DFT results

compound  symmetry  method  result
zirconium zinc nitride Zr3ZnN  #221  DFT (r2SCAN)  interband part of Im ε(ω) at a photon energy of 3 eV 18; interband part of Im ε(ω) at a photon energy of 5 eV 7.1
La5SnBi4  I4/m  r²SCAN+rVV10  average QTAIM charge of La 1.52 e; average QTAIM charge of Sn -1.54 e; average QTAIM charge of Bi -1.51 e
YGa3 intermetallic  #166  DFT (r2SCAN)  real part of the dielectric function at 633 nm -14; imaginary permittivity ε″ at 633 nm 36
Li3Sc3SiS8  #166  r²SCAN shifted to the HSE06 gap  calculated absorption onset relative to the band gap 1.17 eV; E_onset (direct absorption, α = 10/μm) 3.16 eV; optical absorption coefficient for vertical transitions at a wavelength of 589 nm 0.68 per μm; ideal solar cell efficiency η (thickness L = 0.5 μm, direct absorption) 15.3 %